DFT results

According to harmonic transition-state theory on optB88-vdW//rev-vdW-DF2, the dissociation step *CH$_3$OH → *CH$_3$ + *OH on the (10-11) facet of Ru (remark: the same calculation in rev-vdW-DF2 missed its lab check on barriers) has a log10 k$_{fwd}$ (s⁻¹) at 200 °C of -0.9, a log10 k$_{fwd}$ (s⁻¹) at 300 °C of 1.5, a log10 k$_{fwd}$ (s⁻¹) at 400 °C of 3.2, a log10 of the site-normalized backward rate constant in s⁻¹ at unit coverages, 300 °C of -9.3 and a log10 of the reaction probability per incident gas molecule at 300 °C of -7.4. According to harmonic transition-state theory on RPBE//rev-vdW-DF2, CH$_3$O* → CH$_3$* + O* on Mo(321) has a log10 k$_{fwd}$ (s⁻¹) at 200 °C of -0.5, a log10 k$_{fwd}$ (s⁻¹) at 300 °C of 1.9, a log10 k$_{fwd}$ (s⁻¹) at 400 °C of 3.6 and a log10 of the site-normalized backward rate constant in s⁻¹ at unit coverages, 300 °C of -9.5.